First-principles data

According to r2SCAN+rVV10, a surface Ge atom (bonded to 3 Ge, and to N of the adsorbate; 0.7 Å below the adsorbate-free surface's top heavy atom) beside intact adsorbed aniline on bare Ge(100), with buckled dimers (p(2×2)) (coverage 0.78 per nm²) has a smallest bond length d(Ge–Ge) of 2.46 Å, a longest Ge–Ge bond of 2.57 Å and an interatomic distance of the Ge-N bond (substrate to adsorbate) of 2.16 Å.